Calculated properties

gallium(III) antimonide, point defect Sn_Ga, in the q = +1 charge state by DFT (PBEsol) -> Sn–Sb distance to the 4 nearest Sb neighbors 2.81 Å